cubic CdPd$_3$O$_4$ in Pm$\bar{3}$n (after r2SCAN structural relaxation) was studied in PBEsol + Boltzmann transport with a constant mean free path (remark: the same calculation in r2SCAN missed its lab check; it has a gap, or nearly one, in some functional, so may be no metal; the mean Hall coefficient's sign depends on the scattering that is assumed), where its ordinary Hall coefficient R$_0$ in the weak-field limit at 295 K (negative for electron-like carriers) equals -17.2 ×10⁻¹⁰ m³/C.
A Zn atom (bonded to 4 O at 1.95 to 2.08 Å) in low-density a-InGaZnO$_4$ (ρ = 5.24 g/cm³) (defect-free, melt-quenched sample 6) was studied in HSE06 on r2SCAN geometries (remark: such values missed their lab check; a learned potential made the glass), where its zinc-67 quadrupolar coupling C_Q equals -18.5 MHz.